LDA predicts that the (1 1 0) surface of AuBaScTe3 (space group P2_1/m) (11.5 Å film) has a VBM depth below vacuum of 4.52 eV.
vdW-DF predicts that the (0 1 0) surface of ordered Mg0.5Hg0.5S (space group Pmc2_1) (21.0 Å film) has a VBM depth below vacuum of 6.05 eV.